DFT results

| compound | space group | case | method | result |
|---|---|---|---|---|
| Sc5N4 | R-3m | - | r²SCAN+rVV10 | bulk elastic modulus 157 GPa |
| Rb11SbTe4 | I4/m | - | HSE06 hybrid DFT | theoretical E_gap 1.2 eV |
| WTl2O6 | P2_12_12_1 | - | HSE06 hybrid DFT | heat of formation -1.2 eV/atom |
| diindium selenide (In2Se) | R-3m | - | r²SCAN+rVV10 | heat of formation -0.4 eV/atom |
| Pt2Ir2Rb2GeSiAs2 | C2 | - | DFT (PBEsol) | bulk elastic modulus 53 GPa |
| Ag6Cu44KCs2 | P-3m1 | - | r2SCAN meta-GGA | net spin moment 0.0 μ_B/atom |
| Ti16Ni47 | C2/m | no spin | r2SCAN meta-GGA | heat of formation -0.4 eV/atom |
| trinickel silicide (Ni3Si) | Pm-3m | (211) face, spin polarisation off | r2SCAN meta-GGA | work function Φ 4.8 eV |
| NiBaO2 | P3_121 | ion: O, by: vacancy, directions: 3 | a learned potential (on structures that it relaxed and DFT didn't) | E_m(V_O) for 3D percolation (MLIP) 0.71 eV |
| MgGeS2 | R-3m | - | r2SCAN meta-GGA | theoretical smallest direct band-gap energy E_g,dir 1.63 eV |
| Hf3Au4O8 | R-3m | - | r2SCAN meta-GGA | bulk elastic modulus 130 GPa |
| Ta2Ti4O13 | C2/m | - | r2SCAN meta-GGA | heat of formation -3.2 eV/atom |